Q: What does r²SCAN+U give for CaFeF$_{5}$(001) (P2$_{1}$/c) (a half-occupied layer of F termination above F, Fe, F, F, F, 2 Ca, F, F, F, Fe, F, 2 F and F)?
A: The sphere-integrated magnetic moment of the topmost iron atoms is 3.99 μB.

Task: estimate the r2SCAN result for Zr$_{3}$Fe$_{2}$Si$_{3}$(021) (Cmcm) (ZrFe termination above Si).
Answer: sphere-integrated magnetic moment of the topmost iron atoms 2.63 μB

Q: What does r2SCAN give for the (100) surface of NbCrP (Pnma) (ending in P over Cr)?
A: The sphere-integrated magnetic moment of the topmost chromium atoms is 3.03 μB.

Task: estimate the r2SCAN result for the (10-1) surface of Sr2YbSbO6 (P21/c) (ending in O over O and O).
Answer: sphere-integrated magnetic moment of the topmost ytterbium atoms 0.86 μB